PBEsol run on Mg8Pt2Ni (C2/m) finished: formation energy per atom = -0.39 eV/atom
r2SCAN run on Cd4HgS2Se3 (P1), Te_S (next to 4 Cd), 1 out of 6 finished: unit cell dimension a = 4.305 angstrom, unit-cell edge length b = 6.079 angstrom, lattice parameter c = 11.38 angstrom, average distance from the dopant site to its 4 nearest neighbors = 2.797 angstrom, lattice volume change on a per-atom basis = 2.242 %
HSE03 run on TaAl (I4_1/amd), (001) surface, t_film = 10.7 Å finished: density of states N(E) averaged over approximately EF ± 0.2 eV = 0.458 states/eV per atom
PBEsol run on Ge7C (P-43m) finished: empirically estimated Vickers hardness = 7.532 GPa, longitudinal acoustic velocity (polycrystalline average) = 5.247 km s⁻¹, S-wave velocity of the polycrystalline material = 3.025 km s⁻¹, θD^el = 369.5 K
PBEsol run on BaAgAsTe3 (P2_1/m), (110) surface, t_film = 7.8 Å finished: IP = 4.15 eV
TASK run on SrCrF4 (I4/mcm), neutral V_F, 24 atoms/cell finished: net spin magnetic moment per cell = 17 μ_B, highest spin magnetic moment among all atomic sites = 4.292 μ_B
PBEsol run on LaCoPdP2, (110) film, about 8 Å thick ({100} on the underlying tetragonal axes), with Ru for the outermost Co finished: work function = 3.98 eV
r2SCAN run on La2TiZnAs2O2 (P-4m2) finished: cell volume per atom = 19.3 Å³/atom
PBEsol run on VNi14Si (P4/mmm) finished: density of states N(E) averaged over approximately EF ± 0.4 eV = 1.407 states/eV per atom, spin polarization near EF = -28.04 %, highest spin magnetic moment among all atomic sites = 0.504 μ_B
SOGGA run on ordered Sn0.5Ge0.5 (Cm), P_Ge (site 4 of 4), 1 out of 16 finished: density of states N(E) averaged over approximately EF ± 0.4 eV = 0.233 states/eV per atom
SevenNet-0 (machine-learned potential) run on RbMgBi (P4/nmm) finished: cell volume per atom = 37.6 Å³/atom
PBEsol run on HfTiN (P3m1), (11-20) surface, t_film = 9.3 Å finished: density of states N(E) averaged over approximately EF ± 0.2 eV = 0.825 states/eV per atom
M06-HF run on PNO (P32) finished: computed widest gap in the density of states around EF = 12.92 eV, computed HOMO-LUMO energy gap ΔEHL = 12.92 eV
r2SCAN run on PtPd2Ge4 (R-3m), Au_Pt, 1 out of 4 finished: density of states N(E) averaged over approximately EF ± 0.4 eV = 0.336 states/eV per atom
PBEsol run on Ti4CrAlC2 (P-6m2) finished: density of states N(E) averaged over approximately EF ± 0.4 eV = 0.576 states/eV per atom, spin polarization near EF = 16.75 %, highest spin magnetic moment among all atomic sites = 2.222 μ_B
r2SCAN+rVV10 run on tetragonal SrRuO3 (I4/mcm), Al_Ru, 12.5% Al substitution finished: density of states N(E) averaged over approximately EF ± 0.4 eV = 0.216 states/eV per atom, spin polarization near EF = -73.37 %, net spin magnetic moment per cell = 14.99 μ_B, highest spin magnetic moment among all atomic sites = 1.588 μ_B